{"formula": "gaseous MnO(OH)", "case": "name: hydroxooxomanganese", "xc": "ωB97X-D3(BJ)", "smallest manganese–oxygen internuclear separation (central atom to ligand) [Å]": 1.764, "center-to-ligand d_max(Mn–O) [Å]": 1.813, "θ(O–Mn–O) [degrees]": 178}
{"formula": "gaseous Mn(OAc)2⁻", "case": "septet, anion of: bis(acetato)manganese", "xc": "ωB97X-D3(BJ)", "remark": "a ground state's spin is unsure", "smallest manganese–oxygen internuclear separation (central atom to ligand) [Å]": 2.188, "center-to-ligand d_max(Mn–O) [Å]": 2.349, "smallest oxygen–manganese–oxygen angle [degrees]": 58, "∠(O–Mn–O)_max [degrees]": 132}